Simulation summary

With DFT (LDA), we obtain for Ba4Mg4AsP3O2 in Amm2, No. 38 (remark: doubtful: it includes the strain energy of another functional's geometry) a ΔE_mix vs. I4/mmm Ba2Mg2As2O and I4/mmm Ba2Mg2P2O of 1.756 meV atom⁻¹.